DFT results

With hybrid DFT (HSE06), we obtain for Si_In (site 1 of 2) in Sc₁₂In₃Sn [P4/mmm] (1/6 substitution) (remark: doubtful: the average over energy may be far from the value at the Fermi level itself, and can even change the other way) a DOS within ~0.4 eV of EF of 1.220 states/eV per atom.

Calculations on VPt₃ [Pmmn] with DFT (r2SCAN) yield a DOS within ~0.4 eV of EF of 0.838 states/eV per atom.

With BEEF-vdW, we obtain for the (1 0 0) facet of MnAu₃ [I4/mmm] (film thickness 6.0 Å) (remark: doubtful: it includes the strain energy of another functional's geometry) a surface energy σ of 0.98 J/m².

Calculations on the (010) surface of CdSbO2Cl [P21/m] (10.0 Å film) with DFT (r2SCAN) yield an electron affinity (EA) of 3.14 eV.

With DFT (r2SCAN), we obtain for Cd_Cu in CaNi₃CuB [P6/mmm] (1/6 substitution) an a of 5.087 Å, a lattice parameter c of 6.820 Å, an average distance from the dopant site to its 6 nearest neighbors of 2.581 Å and a relative change in volume per atom of 2.052 %.

Calculations on neutral S_Ni (site 2 of 2) in Cs₂Ni₃S₄ [Fmmm] (relative to the pure elements, supercell of 36 atoms) with SevenNet-l3i5 (machine-learned potential) yield an E_form of 1.84 eV.

Calculations on Sb substituting for Ge in Pt2Ge [I4/mmm] (1 in 8) with hybrid DFT (HSE06) yield a DOS within ~0.4 eV of EF of 0.225 states/eV per atom.

Calculations on a free-standing 2D crystal of SnAsTe₃ [R3m] (3 monolayers) with r²SCAN+rVV10 yield an avg. NN distance rNN of 2.906 Å, a thickness between the outermost atoms of 27.57 Å and a mean spacing of neighbouring layers of 10.22 Å.

With hybrid DFT (HSE06), we obtain for Hg_Zn in Zn₂PN₃ [Cmc2₁] (dopant: Hg, 6.25%) an a of 9.398 Å, a unit-cell parameter b of 5.486 Å, a lattice parameter c of 4.951 Å, an average distance from the dopant site to its 4 nearest neighbors of 2.232 Å and a relative change in volume per atom of 1.496 %.

With r²SCAN+rVV10, we obtain for SrVCoP₂ [I4̄m2] a DOS within ~0.4 eV of EF of 0.591 states/eV per atom, a spin polarisation in the vicinity of the Fermi level of -11.62 % and a maximum local spin moment of 1.241 μ_B.

Calculations on Sn_As in ordered InP₀.₇₅As₀.₂₅ [Pmm2] (1/4 substitution) with hybrid DFT (HSE06) (remark: doubtful: it includes the strain energy of another functional's geometry) yield a substitution energy E_sub of 2.16 eV.

With hybrid DFT (HSE06), we obtain for a free-standing 2D crystal of MoSTe [Imm2] (2 monolayers) an electron affinity (EA) of 3.88 eV.